DFT results

Within PBE0@PBE, an isolated sheet of BaFI is found to have a calculated VBM–CBM gap of 6.15 eV.